First-principles data

FeSe [P63/mmc], +1.5% uniaxial strain along [1-100], other dimensions held | DFT (PBEsol) | magnetic moment: 0.9 μB per atom